DFT results

As on Ga's site at the Ga core of the Lomer edge dislocation in GaP (space group F-43m) (Burgers vector 1/2⟨110⟩, line along ⟨110⟩, glide plane (001), core structure: 5/7 ring, one defect per 15.4 Å of line) was studied in r²SCAN (remark: the crystal between the cell's cores is strongly sheared), where its shortest bond length of As at the dislocation core in the +2 charge state equals 2.32 Å, its Löwdin atomic charge of As at the dislocation core (defect charge state +2) equals 0.31 e, its distance of the lowest-energy site from the dislocation core centre, charge state +2 equals 2.2 Å and its ΔV/V (Voronoi) of its most favorable site in the clean core (q = +2) equals 3.7 %. Within r²SCAN, As on Al's site at the As core of the perfect 60° dislocation in aluminum arsenide (space group F-43m, #216) (Burgers vector 1/2⟨110⟩, line along ⟨110⟩, glide plane (111), core structure: glide set, with a 5/7 ring and a single period, one defect per 16.1 Å of line) is found to have a shortest interatomic distance from As in the bulk crystal (charge state +1) of 2.55 Å, a Löwdin partial charge of As in the bulk for the +1 charge state of 0.25 e and a Hirshfeld-projected atomic moment of arsenic in the bulk for defect charge +1 of 0.07 μB. Interstitial As at the Frank partial of interstitial type in Si (space group Fd-3m) (Burgers vector 1/3⟨111⟩, line along ⟨110⟩, fault plane (111), core structure: 5/7 ring, with every atom fourfold, one defect per 15.4 Å of line) was studied in r²SCAN, where its shortest bond length of As at the dislocation core in the +1 charge state equals 2.37 Å, its Löwdin atomic charge of As at the dislocation core (defect charge state +1) equals -0.01 e, its distance of the lowest-energy site from the dislocation core centre, charge state +1 equals 1.7 Å and its ΔV/V (Voronoi) of its most favorable site in the clean core (q = +1) equals 2.4 %.